LiRu3Al4 (Pmmm, #47) / DFT-r2SCAN / phonon-limited resistivity at 300 K: 13.9 μΩ cm
KSbTe2 (P63/mmc, #194) / r²SCAN, of the electrons alone, at long wavelengths / birefringence: 1.400 / refractive index: 3.433
Rh2AgSn (Fm-3m, #225) / PBEsol with the coupling to phonons / Sommerfeld coefficient γ: 4.87 mJ/(mol K²)
CaIn2Sn (I4/mmm, #139) / DFT-r2SCAN / formation energy: -0.37 eV/atom
chalcopyrite AgAlS2 (I-42d) / DFT-r2SCAN / hole mass in the heaviest direction: 3.55 mₑ / holes' distance to the next band at their edge: 0.40 eV / least vertical distance from the electrons' band to the next, near its edge: 0.65 eV / holes' least distance to the next band, among the states near their edge: 0.24 eV / distance from the electrons' edge to the other spin's: 0.00 eV / distance from the holes' edge to the other spin's: 0.00 eV
Ca2HgO3 (R-3m, #166), temperature: 300 / Boltzmann equation in PET-MAD (on a structure that the potential relaxed and DFT didn't) / mean lattice thermal conductivity at 300 K by the Boltzmann equation in a learned potential: 9.20 W/(m K) / lattice thermal conductivity in its best direction at 300 K by the Boltzmann equation in a learned potential: 10.90 W/(m K) / lattice thermal conductivity in its worst direction at 300 K by the Boltzmann equation in a learned potential: 8.30 W/(m K) / ratio of the best direction's lattice thermal conductivity to the worst's at 300 K by the Boltzmann equation in a learned potential: 1.31 / mean lattice thermal conductivity with one isotope of each element at 300 K by the Boltzmann equation in a learned potential: 9.30 W/(m K) / mean width of the phonons, as a share of their frequency, at 300 K by the Boltzmann equation in a learned potential: 2.2 %
Na3SCl (R3c, #161) / r²SCAN+rVV10 / largest coupling of a longitudinal thickness vibration: 2.9 % / largest longitudinal piezoelectric strain coefficient: 9.2 pC/N / largest longitudinal piezoelectric stress coefficient: 0.21 C/m² / largest longitudinal piezoelectric voltage coefficient: 149.2 mV m/N / hydrostatic piezoelectric coefficient: 8.6 pC/N / largest piezoelectric shear coefficient: 7.4 pC/N
MgPt (P213, #198) / DFT-r2SCAN / volume: 16.1 Å³/atom
RbNbO3 (P4mm, #99) / r²SCAN+rVV10 / density: 5.54 g/cm³ / energy above competing phases: -56 meV/atom / cohesive energy: 5.99 eV/atom
Ca3Rh2Cd4 (P-62m) / DFT-r2SCAN / density: 6.30 g/cm³ / cohesive energy: 2.72 eV/atom / states at Fermi level: 0.456 per eV per atom
Ta3O7F (Pmmn, #59) / r²SCAN+rVV10 / volume: 12.0 Å³/atom
InGa2N3 (Cmc21, #36) / a calculation of effective masses (r²SCAN on HSE06's structure, without spin-orbit coupling) / hole mass in the lightest direction: 1.42 mₑ / hole mass in the heaviest direction: 1.77 mₑ / holes' distance to the next band at their edge: 0.00 eV / least vertical distance from the electrons' band to the next, near its edge, in r2SCAN: 2.60 eV / holes' least distance to the next band, among the states near their edge: 0.00 eV